Computed values

hybrid DFT (HSE06) predicts that an O vacancy with added 2 H near the interface of HfO2 on Ge(001) (0.4 Å into the amorphous HfO2 from interface 1, the upper (001) face of Ge against HfO2) (remark: one site in one model; this method missed its lab check) has an isotropic part of the 73Ge hyperfine tensor at the atom with the largest spin, charge state +1 of -200.8 MHz. hybrid DFT (HSE06) gives a regular Ge-Ge bond with added O near the interface of nitrided GeO2 on Ge(001) (1.1 Å into the Ge from interface 2) (remark: one site in one model; this method missed its lab check) an isotropic part of the 73Ge hyperfine tensor at the atom with the largest spin, charge state +1 of -175.8 MHz. hybrid DFT (HSE06) gives a Ga dangling bond (backed by two As and one O) with Ge in place of the Ga near the interface of Al2O3 on cation-terminated In0.5Ga0.5As(001) (in In0.5Ga0.5As, 0.3 Å from the lower cation-terminated In0.5Ga0.5As(001)/Al2O3 interface (no. 2)) (remark: one site in one model; this method missed its lab check) an isotropic part of the 73Ge hyperfine tensor at the atom with the largest spin, charge state -1 of -47.2 MHz.